With rev-vdW-DF2 with spin-orbit coupling, we obtain for a 5-layer WSe2 slab with the stacking sequence AbA-BaB-AbA-BaB-AbA (sites lettered from the bottom, anions in capitals) (remark: not checked against measurements) a valence band maximum at the Γ point with respect to the top-surface vacuum level of -5.039 eV, a wavefunction weight on layer 1 from the bottom at the valence band edge E_v of 5 %, a wavefunction weight on layer 2 from the bottom at the valence band edge E_v of 26 %, a wavefunction weight on layer 3 from the bottom at the valence band edge E_v of 38 %, a wavefunction weight on layer 4 from the bottom at the valence band edge E_v of 26 % and a wavefunction weight on layer 5 from the bottom at the valence band edge E_v of 5 %.
Calculations on few-layer MoS2 (5 layers, stacking order AbA-BcB-AbA-CaC-AcA) (sites lettered from the bottom, anions in capitals) with r²SCAN+rVV10 (remark: not checked against measurements) yield a valence band maximum at the Γ point with respect to the top-surface vacuum level of -5.449 eV, a wavefunction weight on layer 1 from the bottom at the valence band edge E_v of 10 %, a wavefunction weight on layer 2 from the bottom at the valence band edge E_v of 42 %, a wavefunction weight on layer 3 from the bottom at the valence band edge E_v of 35 %, a wavefunction weight on layer 4 from the bottom at the valence band edge E_v of 12 % and a wavefunction weight on layer 5 from the bottom at the valence band edge E_v of 1 %.
Calculations on Bernal-stacked bilayer BN in the parallel Ab Bc configuration (at -2% biaxial strain, sites lettered from the bottom, anions in capitals) with HSE06 on r²SCAN+rVV10 geometries (remark: not checked against measurements) yield a VBM at K relative to the vacuum level above of -6.434 eV, a wavefunction weight on layer 1 from the bottom at the valence band edge E_v of 100 % and a wavefunction weight on layer 2 from the bottom at the valence band edge E_v of 0.00 %.